With r2SCAN, we obtain for Pd2PtGa in P4/mbm, tetragonal a reflectance (λ = 450 nm) of 58 %, a reflectance (λ = 550 nm) of 60 %, a reflectance (λ = 633 nm) of 60 % and a reflectance (λ = 650 nm) of 60 %.
Calculations on WPt9Cu2 in P4/mmm, tetragonal with r2SCAN yield a principal EFG component Vzz at the W site of 1.88 ×10²¹ V/m², an EFG asymmetry parameter η at the W site of 0.00, a principal EFG component Vzz at the Cu site of 0.56 ×10²¹ V/m², an EFG asymmetry parameter η at the Cu site of 0.00, a Cu quadrupolar coupling magnitude of 2.98 MHz and a highest Cu NQR frequency of 1.49 MHz.
With r2SCAN, we obtain for Mg2Rh5AlSi2 in P4/mbm, tetragonal a closest Rh–Si contact distance of 2.32 Å, a closest Rh–Al contact distance of 2.60 Å and a closest Mg–Si contact distance of 2.70 Å.
With r²SCAN+rVV10 shifted to the HSE06 gap, we obtain for RbCuCl4 in P21/c a theoretical absorption onset relative to the band gap of 0.12 eV, a direct-transition absorption onset at α = 10 × 10⁴ cm⁻¹ of 2.10 eV, a linear absorption coefficient (direct transitions, 589 nm) of 11 per μm and an ideal PCE at 0.5 μm absorber thickness (direct transitions only) of 20.8 %.
Calculations on Ca2Pd3ZnSi4 in P-4m2, tetragonal with r2SCAN yield a real part of the relative permittivity at 633 nm of -9.0 and an Im(ε) at 633 nm of 10.
Calculations on Mg14ZnCrO16 in Pmmm, orthorhombic with r²SCAN+U yield a closest Zn–O contact distance of 2.03 Å, a closest Mg–O contact distance of 2.04 Å and a closest Cr–O contact distance of 2.09 Å.
With r²SCAN+rVV10, we obtain for Rb4Ru2OCl10 in I4/mmm, tetragonal a closest Ru–O contact distance of 1.79 Å, a closest Ru–Cl contact distance of 2.33 Å and a closest Rb–Cl contact distance of 3.23 Å.
With r2SCAN, we obtain for Ti2Ta3Si4 in P21/c, monoclinic an interband imaginary permittivity ε″ at 3 eV of 14 and an interband imaginary permittivity ε″ at 5 eV of 11.
Calculations on TaP4S6Cl5 in P-1, triclinic with r²SCAN+SOC yield a magnitude of the valence-band spin splitting of 0.00 meV, an α (VB spin splitting) of 0.00 eV Å, a spin-orbit-induced spin splitting in the conduction band of 0.00 meV and a conduction-band spin-splitting coefficient α of 0.00 eV Å.
Calculations on V3MoRu2 in Cmmm with r2SCAN yield a C_abs/V of a small sphere in water (400–700 nm) of 7.4 μm²/μm³ and a C_abs/V of a small sphere in water (700–1350 nm) of 2.8 μm²/μm³.
Calculations on Cs2SiCl6 in Fm-3m, cubic with r²SCAN+rVV10 yield a closest Si–Cl contact distance of 2.23 Å and a closest Cs–Cl contact distance of 3.58 Å.
Calculations on C10H8Br2N2Pd in C2/c, monoclinic with r²SCAN+rVV10 yield a C 2p PDOS per atom integrated over occupied states of 2.7, an occupied C 2p band center relative to the valence band maximum of -5.31 eV, a Br 4p PDOS per atom integrated over occupied states of 5.5 and an occupied Br 4p band center relative to the valence band maximum of -1.28 eV.